Simulation summary

* BaSr2Te3 (C2/c): PBEsol low-frequency dielectric constant 12
* AgBC4N4 (P-43m), Hf substituting for Ag, 1 in 4: r2SCAN total magnetic moment per cell 1 μ_B, largest local spin magnetic moment μ_spin 0.220 μ_B
* orthorhombic MnAl6: AM05 density of electronic states g(E) within roughly 0.4 eV on either side of the Fermi level 0.351 states/eV per atom
* CdIn2SnAs2P2 (Fmm2): PBEsol+D3(BJ) ΔE_f -0.1 eV atom⁻¹
* AgNCO (Cmcm), Cl substituting for O, 8.33% Cl: HSE06+D3(BJ) (remark: doubtful) total magnetic moment per cell 0.999 μ_B
* CuSn2, (001) thin film, ca. 12 Å thick, outermost tin exchanged for aluminum: HSE12 workfunction 4.1 eV
* Zr6TiBi2 (P-62m): LDA ΔE_f -0.3 eV atom⁻¹
* ScNbSi (P4/nmm): MVS density of electronic states g(E) within roughly 0.2 eV on either side of the Fermi level 0.915 states/eV per atom
* Zr8Ga4BC3 (R-3m): PBEsol bulk modulus B 126 GPa
* V9Ir(110) slab (C2/m), d_slab = 7.9 Å: HSE06 workfunction 4.2 eV
* K2Na3AuO4 (C2/m), Ca substituting for K, 1 in 6: r2SCAN0 calculated maximum bandgap in the neighbourhood of the Fermi energy 2.679 eV, total magnetic moment per cell 1 μ_B, largest local spin magnetic moment μ_spin 0.242 μ_B
* Hg5SeTe4 (Cm), Au substituting for Hg (site 5 of 5), 1 in 15: HSE06 (remark: doubtful: it includes the strain energy of another functional's geometry) substitution energy 0.8 eV
* TaNb2Ru5(100) slab (Pbam), d_slab = 10.8 Å: r2SCAN workfunction 4.1 eV
* La8PtAu2 (C2/m): r2SCAN ΔE_f -0.6 eV atom⁻¹
* In2PSb (P21/m): r2SCAN density of electronic states g(E) within roughly 0.2 eV on either side of the Fermi level 0.371 states/eV per atom
* HfTi3C2N2 (R3m), (11-20) surface, 7.7 Å film: TM workfunction 3.4 eV
* SrZnBiSb (I4/mmm): PBEsol ΔE_f -0.5 eV atom⁻¹
* ZrTiSn, (001) thin film, slab thickness of about 8 Å, indexed in the ordered cell, Sn atoms nearest the surface replaced with Ga: r2SCAN total magnetic moment per atom 0.4 Bohr magnetons per atom
* HfAuCuIn (F-43m), (110) surface, 6.9 Å film: HSE06 (remark: doubtful: it includes the strain energy of another functional's geometry) surface formation energy 1.4 J/m²
* TaVB3 (Cmcm), neutral B-on-vanadium antisite defect (B_V), relative to the pure elements, supercell of 50 atoms: PBEsol formation enthalpy 4.7 eV
* ScRh2Si2(100) slab (I4/mmm), d_slab = 3.9 Å: r2SCAN+rVV10 workfunction 4.7 eV
* ZrAuGa (F-43m): r2SCAN cell volume per atom 20 Å³/atom
* FePd3Cu(001) slab (Cmcm), d_slab = 5.8 Å: PBEsol workfunction 4.9 eV
* CsTlTe(11-20) slab (P3m1), d_slab = 12.4 Å: r2SCAN electron affinity (EA) 2.5 eV
* RuIr(10-10) slab (P-3m1), d_slab = 7.0 Å: PET-OMat-S (machine-learned potential) surface formation energy 2.7 J/m²
* Pt2Au3(10-11) slab (R-3m), d_slab = 9.8 Å: SG4 density of electronic states g(E) within roughly 0.2 eV on either side of the Fermi level 0.702 states/eV per atom
* GeSi11 (C222), neutral Si vacancy (V_Si) (site 3 of 5), 24-atom supercell: r2SCAN average nearest-neighbor outward relaxation at the defect site -0.019 Å, maximum host-atom displacement 0.097 Å
* RbCdIrCl6 (P312), (11-20) surface, 6.5 Å film: HSE06 average nearest-neighbor distance 2.417 Å, separation of the film's two opposite outermost atomic planes 6.215 Å, shortest interatomic distance 2.241 Å
* Y2RuFeSi2 (P-4m2), Pb on the Si site (Pb_Si), 1 in every 8 substituted: LDA (remark: doubtful: it includes the strain energy of another functional's geometry) substitution energy 2.0 eV
* Mo3ScCo8 (P-1), middle pair: PBEsol (remark: doubtful: the cells may be in different spin or electronic states, so their differences needn't come from the stated change) binding energy E_b of the defect pair (negative for attraction) -0.652 eV
* CaCo4As2 (P4_2/mnm): MACE-MPA-0 (machine-learned potential) lowest zone-center optical phonon frequency (negative if imaginary) 111.5 cm-1
* Ca2LaTaN4 (Pmn2_1): HSE06 unit-cell edge length a 7.682 Å, cell length b 6.747 Å, cell parameter along the c axis 5.421 Å